DFT results

Formula	Space group	Case	Method	Remark	Substitution energy [eV]
Be3MgO4	I-42m	Ga substituting for Mg, 1 in 8	AM05	doubtful: it includes the strain energy of another functional's geometry	4.36